{"compound": "dicobalt hexacarbonyl tert-butylacetylene adsorbed on Si(100)-(2×1), with one F on each dimer atom", "system": "non-dissociative adsorption, θ = 0.42 nm⁻²", "method": "ωB97M-V//r2SCAN+rVV10", "remark": "not checked against measurements", "binding energy to the surface (negative if bound) [eV]": -0.93}
{"compound": "amorphous In-Ga oxide (In:Ga = 3:1)", "system": "O atom (bonded to 3 In and 1 Ga; 3.17 Å from the defect) at an O vacancy (charge +2; the missing O was bonded to 3 In; nearest metals In at 2.5 Å, In at 2.6 Å, In at 2.9 Å, Ga at 3.1 Å and In at 3.2 Å)", "method": "LAK on r2SCAN geometries", "remark": "such values missed their lab check; a learned potential made the glass; includes a lasting rearrangement of the glass", "¹⁷O QCC (C_Q) [MHz]": 2.22}
{"compound": "clean monoclinic HfO2(001) surface", "system": "surface Hf atom (bonded to 6 O, and to C of the adsorbate; 1.1 Å below the adsorbate-free surface's top heavy atom) beside reacted AlMe2(OiPr) (split into C4H10AlO (on Hf and O) and CH3 (on Hf)), adsorbate coverage of 0.95 per nm²", "method": "HSE06 ΔSCF on r2SCAN+rVV10 geometries", "remark": "its lab check passed, but had no case like this; the surface is metastable, as it has a lower form; other products may be lower; less sure for a transition metal in a compound", "hafnium 4f7/2 core-electron binding energy shift (ΔCEBE) from the same level in the substrate [eV]": -0.12}
{"compound": "gaseous BBr3(NHMe2)", "system": "name: tribromo(dimethylamine)boron", "method": "ωB97X-D3(BJ)", "Hirshfeld partial charge on boron [e]": 0.04, "lowest Hirshfeld partial charge on any Br atom [e]": -0.15, "maximum Hirshfeld atomic charge q_max(Br) [e]": -0.14, "dimethylamine ligand Hirshfeld charge [e]": 0.40}
{"compound": "wurtzite zinc monoxide", "system": "As_O defect, total spin moment of 1 μB in the +4 charge state and 0 μB in the +3 charge state", "method": "r2SCAN + one-dimensional multiphonon theory with HSE06 coupling", "remark": "it has rearranged away from the named sites; one charge is never the lowest (negative U); the same atoms are lower as another defect; an unsure charge correction; one charge would lose its carrier to a band; from an extrapolated curve; other routes probably dominate; such values missed their lab check badly, and real capture can be far faster", "direct multiphonon electron capture cross-section at 300 K, charge state +4 [cm²]": 3.2e-16}
{"compound": "fluorinated α-Al2O3 (0001) surface with an F coverage of 10.2 nm⁻²", "system": "ligand transfer F* + HI → I* + HF, which hands I to a top Al atom (originally bonded to 2 O and 2 F), surface unit cell of 1.37 nm²", "method": "r2SCAN+rVV10", "remark": "not checked against measurements; the starting site has a lower form", "energy of the most strongly bound state found relative to the separated reactants [eV]": -0.60, "ΔE_rxn from the most strongly bound state found to the separated products [eV]": 0.89}
{"compound": "cubic tantalum(III) nitride", "space_group": "Fm-3m, No. 225", "system": "self-supporting film (orientation (100), thickness 1.76 nm), 8-atomic-layer film with current flowing along [011] at 300 K", "method": "PBEsol on rescaled r2SCAN geometries", "remark": "not checked against measurements", "ballistic-limit G/W (chemical potential shift Δμ = -0.2 eV) [G₀/nm]": 27.3, "ballistic-limit G/W (chemical potential shift Δμ = -0.1 eV) [G₀/nm]": 27.3, "ballistic-limit G/W (chemical potential shift Δμ = +0.1 eV) [G₀/nm]": 27.6, "ballistic-limit G/W (chemical potential shift Δμ = +0.2 eV) [G₀/nm]": 27.5}
{"compound": "(110) facet of CuCl", "system": "reaction Cu(NH3)2* + Cl* → Cu vacancy + CuCl(NH3)2(g) at a top Cu atom (originally bonded to 3 Cl), surface unit cell of 1.60 nm²", "method": "r2SCAN+rVV10", "remark": "not checked against measurements; a state is an ion pair, not a neutral adsorbed molecule; the whole slab distorted, so it may not be the real surface", "energy change on desorption of the etch product [eV]": 2.55}
{"compound": "the reaction NH3* → NH2* + H* on Ir(111) precovered with 2.9 PF3 per nm²", "system": "1.03 nm² cell", "method": "RPBE//rev-vdW-DF2", "remark": "not checked against measurements", "ΔE_rxn (species adsorbed separately) [eV]": 0.58}
{"compound": "triclinic Ge4S3Se", "space_group": "P-1, No. 2", "system": "Mo_Ge defect, ordered alloy, Wyckoff position 2i, coordinated by 3 S at an average distance of 2.44 Å", "method": "HSE06", "luminescence band width at 300 K for capture of an electron by the defect with charge +1 [eV]": 0.27}
{"compound": "the gas-phase oxygen transfer Cu(acac) + N2O → CuO(acac) + N2", "system": "acac: acetylacetonate", "method": "PW6B95-D3(BJ)//ωB97X-D3(BJ)", "remark": "the same calculation in ωB97M-V missed its lab check on transition metals' reaction enthalpies", "ΔHr(T = 298 K) [kJ/mol]": -45.6}
{"compound": "3C-SiC (F-43m) with Tl on 1.56% of the C sites (7.6×10²⁰ cm⁻³)", "system": "periodic array of neutral dopants, at the undoped r2SCAN lattice, no spin-orbit coupling", "method": "LAK on r2SCAN geometries", "remark": "not checked against measurements", "theoretical mean energy of the 2nd-lowest spin-majority impurity band within the band gap above the VB edge [eV]": 1.64, "theoretical bottom of the second-lowest majority-spin impurity band in the gap above the valence band edge [eV]": 1.47, "theoretical top edge of the second-lowest spin-majority impurity band in the band gap relative to the valence band maximum [eV]": 1.82, "occupation fraction of the 2nd-lowest majority-spin gap-state band [%]": 100, "Tl-projected weight of the second-lowest majority-spin impurity band within the bandgap [%]": 31, "projection of the second-lowest majority-spin in-gap impurity band onto the atoms adjacent to Tl [%]": 25}
{"compound": "amorphous In-Ga oxide (In:Ga = 1:5)", "system": "In atom (bonded to 5 O; 3.70 Å from the defect) at an O vacancy holding one H (charge +1; as H on metal; the missing O was bonded to 1 In and 2 Ga; nearest metals Ga at 1.7 Å, In at 2.1 Å, Ga at 2.3 Å, Ga at 3.2 Å and Ga at 3.4 Å)", "method": "r2SCAN", "remark": "such values missed their lab check, which had only other elements; a learned potential made the glass", "C_Q(¹¹⁵In) [MHz]": 321, "electric-field-gradient (EFG) asymmetry η": 0.71}
{"compound": "cleavage of SiH3N(CH3)2* into SiH2N(CH3)2* and H* on the (111) face of Ni/Si-terminated NiSi predosed with 0.6 iPr-dad per square nanometre", "system": "1.54 nm² cell, iPr-dad: 1,4-diisopropyl-1,4-diazabutadiene", "method": "rev-vdW-DF2", "remark": "this method missed its lab check on clean surfaces' barriers; the clean surface's value is doubtful; the clean surface's cell may differ in width; it binds differently on the clean surface", "ΔΔE_TS (covered − clean, each vs. gas phase) [eV]": -0.08}
{"compound": "Nb(CH3O)5 + OH → Nb(CH3O)4(HCHO) + H2O (abstraction, gas phase)", "method": "transition-state theory with Eckart tunneling on ωB97M-V//ωB97X-D3(BJ)", "remark": "not checked against measurements; in ωB97M-V at 300 °C it's limited by collisions, so only an upper bound; overstated, as the saddle lies below the reactants", "log₁₀ of the rate coefficient in cm³ molecule⁻¹ s⁻¹ at 100 °C in the high-pressure limit": -9.3, "log₁₀ of the rate coefficient in cm³ molecule⁻¹ s⁻¹ at 200 °C in the high-pressure limit": -9.2, "log₁₀ of the rate coefficient in cm³ molecule⁻¹ s⁻¹ at 300 °C in the high-pressure limit": -9.2, "log₁₀ of the rate coefficient in cm³ molecule⁻¹ s⁻¹ at 400 °C in the high-pressure limit": -9.2}
{"compound": "SiH3N(CH3)2 adsorbed on Si-terminated C54-TiSi2(111) precovered with 5.9 I per nm²", "system": "1.36 nm² cell", "method": "rev-vdW-DF2", "remark": "this method missed its lab check on clean surfaces; an adsorbed state may be short-lived; the layer has a lower arrangement that the search missed", "ΔE_ads (negative for stable adsorption) [eV]": -0.49}